Calculated properties

1. tetragonal CaSr [P4/mmm, tetragonal]: PBE enthalpy of mixing ΔH_mix with respect to pure Fm-3m calcium and Fm-3m strontium 17.25 meV atom⁻¹